Computed values

r²SCAN predicts that Zn$_3$NiY in P2$_1$/m has an a-axis length of 6.276 Å, a lattice parameter b of 4.072 Å, a lattice constant c of 6.707 Å, a calculated density of 6.833 g/cc, a nearest-neighbor distance averaged over all atoms of 2.485 Å and a cell angle beta (conventional cell) of 102.9 deg. GGA-PBEsol predicts that PtCaSiGe$_2$ in I4mm (remark: without LO-TO splitting) has a highest Γ-point phonon frequency of 380 cm⁻¹.